compound  system  method  remark  energy of the heaped or upright form less the flat-lying form [eV]
Sn_5 cluster adsorbed on Ru(0001)  unreacted with the surface  r2SCAN+rVV10  this method missed its lab check; the program warned about an electronic state  1.43
3-atom Rh cluster on α-SiO2(101) (cristobalite) with a surface Cl density of 4.9 nm⁻²  unreacted with the surface  rev-vdW-DF2  the same calculation in r2SCAN+rVV10 missed its lab check; rests on an intact structure that is metastable against reacting with the surface; the flat form may be barely stable, or a saddle; the heaped form may be barely stable, or a saddle  -0.05
a 3-atom Ru cluster on monolayer WSe2  unreacted with the surface  r2SCAN+rVV10  this method missed its lab check; the flat form isn't level  -0.21
2-atom Cu cluster on TiN(111), with a full layer of O in the places of the next N, and H on one O in three  unreacted with the surface  r2SCAN+rVV10  this method missed its lab check; an idealized termination  -0.09
a 6-atom Mo cluster on Ti(0001)  unreacted with the surface  RPBE  the same calculation in r2SCAN+rVV10 missed its lab check; rests on an intact structure that is metastable against reacting with the surface; the slab's magnetism may be an artefact  0.49
clean GaN(10-10) surface with an adsorbed Ir_6 cluster  unreacted with the surface  rev-vdW-DF2  the same calculation in r2SCAN+rVV10 missed its lab check; a larger cell may hold a lower, longer shape; rests on an intact structure that is metastable against reacting with the surface; the flat form isn't level  0.25
4-atom molybdenum nucleus on the clean distorted cubic TaN(100) surface  unreacted with the surface  PBEsol  the same calculation in r2SCAN+rVV10 missed its lab check; rests on an intact structure that is metastable against reacting with the surface; a soft, vacancy-free slab, unlike the real crystal  2.14
Sb_6 cluster on the clean m-HfO2(-111) surface  unreacted with the surface  rev-vdW-DF2  the same calculation in r2SCAN+rVV10 missed its lab check; a larger cell may hold a lower, longer shape; the flat form isn't level  -1.04
Ni_5 on clean β-Si3N4(0001)  unreacted with the surface  rev-vdW-DF2  the same calculation in r2SCAN+rVV10 missed its lab check; the surface is metastable, as it has a lower form  0.60
Pt_5 cluster on the clean W-terminated WC(0001) surface  unreacted with the surface  r2SCAN+rVV10  this method missed its lab check; a larger cell may hold a lower, longer shape  1.82
cluster of 4 Zn atoms on Si(111) terminated by a single H on each top Si atom  unreacted with the surface  rev-vdW-DF2  the same calculation in r2SCAN+rVV10 missed its lab check  -0.18
2-atom Al cluster on the hydroxylated α-Al2O3(0001) surface (bridging OH density 15.3 nm⁻²)  unreacted with the surface  rev-vdW-DF2  the same calculation in r2SCAN+rVV10 missed its lab check  0.01